Calculated properties

With phonons alone in PBEsol, at 300 K, we obtain for TiSnS2 (space group R-3m) a 300 K mean free path of conduction electrons of 4.6 nm.
With phonons alone in PBEsol, at 300 K, we obtain for OsRhIr2Al4 (space group P4/mmm, No. 123) a 300 K mean free path of conduction electrons of 61.8 nm.
Calculations on Y2RuIn (space group P4/mmm, No. 123) with phonons alone in r2SCAN, at 300 K yield a 300 K mean free path of conduction electrons of 9.8 nm.
With phonons alone in PBEsol, at 300 K, we obtain for Mg2Rh3Al2 (space group I4/mmm) a 300 K mean free path of conduction electrons of 70.9 nm.
With phonons alone in PBEsol, at 300 K, we obtain for WGeSi (space group P4/nmm) a 300 K mean free path of conduction electrons of 33.7 nm.
Calculations on Y2InH2 (space group I4/mmm, No. 139) with phonons alone in PBEsol, at 300 K yield a 300 K mean free path of conduction electrons of 10.2 nm.
With phonons alone in PBEsol, at 300 K, we obtain for ScHfZr2 (space group P-6m2, No. 187) a 300 K mean free path of conduction electrons of 3.7 nm.
Calculations on TiCuSiAs (space group P4/nmm) with phonons alone in PBEsol, at 300 K yield a 300 K mean free path of conduction electrons of 10.3 nm.